[r2SCAN with independent particles and r2SCAN's gap] α-NbO2 in I4_1/a, no. 88, r2SCAN-optimized structure (remark: at long wavelengths): refractive index = 3.23, birefringence = 0.269
[r2SCANh] tetragonal SrMoO4 (remark: of the electrons alone, at long wavelengths): refractive index = 1.83, birefringence = 0.000566 [experiment: refractive index = 1.94 (scheelite, single crystal)]
[r2SCAN with independent particles and r2SCAN's gap, at long wavelengths] PbF2 in Fm-3m, on the r2SCAN structure: refractive index = 1.86, birefringence = 0.000 [experiment: refractive index = 1.766 (8-coordinated Pb, at 589 nm)]
[PBEsol] B1 MgS, r2SCAN-optimized structure (remark: on the structure from r²SCAN, of the electrons alone, at long wavelengths): refractive index = 2.35, birefringence = 0.000 [experiment: refractive index = 2.271 (B1, at 589 nm)]